compound & symmetry & functional & result \\
\hline
MoP$_2$O$_7$ & P2$_1$/c & r2SCAN+U & hole eff. mass (b direction) 6.6 mₑ; hole effective mass m$_h$* at 5° from [100] 11 mₑ; hole effective mass at 5° from the c* axis 17 mₑ \\
AgCo(SeO$_4$)$_2$ & C2/m & r2SCAN+U & hole effective mass along the c axis 2.1 mₑ; hole eff. mass (b direction) 5.0 mₑ; m$_h$* normal to the bc plane 24 mₑ \\
Rb$_2$Au$_2$TeSe & Amm2 & r2SCAN+rVV10 & a-axis hole mass m$_h$,a 0.49 mₑ; hole eff. mass (b direction) 0.76 mₑ; hole effective mass along the c axis 3.2 mₑ \\
Nb$_2$SiSe$_4$ & P2$_1$/c & r2SCAN+rVV10 & hole eff. mass (b direction) 0.44 mₑ; hole effective mass m$_h$* at 4° from [100] 1.1 mₑ; hole effective mass at 4° from the c* axis 3.0 mₑ \\